Computed values

trigonal NbMo2 in P-3m1, trigonal by revPBE → DOS within ~0.2 eV of EF 0.556 states/eV per atom
Hg in Im-3m, (001) surface, 9.4 Å film by WC → computed minimum direct band gap 1.629 eV
orthorhombic TiWO5 in Pmn21, orthorhombic, (100) surface plane, 5.7 Å film by r²SCAN → specific surface energy 0.7 J/m^2
hexagonal ordered Ta0.5Nb0.5C in P-6m2, hexagonal, (11-20) surface plane, 3.7 Å film by RPBE → E_vac − EF 3.7 eV
cubic Si4GeC3 in P-43m, cubic, B_Ge defect, 1 in 4 by GGA-PBE → cell parameter a 4.626 Å, average nearest-neighbor distance at the 4-coordinate dopant site 1.928 Å, relative change in mean atomic volume -3.759 %
trigonal Ag5Pb2O6 in P-31m, trigonal, In_Pb defect, 1 in 4 by GGA-PBE → DOS within ~0.4 eV of EF 0.070 states/eV per atom
1T-SnSe2 in P-3m1, trigonal, nanosheet, 2 layers by HSEsol → computed minimum direct band gap 1.528 eV; vs observed: bulk SnSe2 (CdI2 type, P-3m1): smallest direct gap = 1.97 eV (single crystal, 77 K, allowed direct transitions, optical absorption edge)
tetragonal SnPb3O4 in I4mm, tetragonal, nanosheet, 2 layers by r²SCAN+rVV10 (remark: doubtful) → electron affinity (EA) 1.9 eV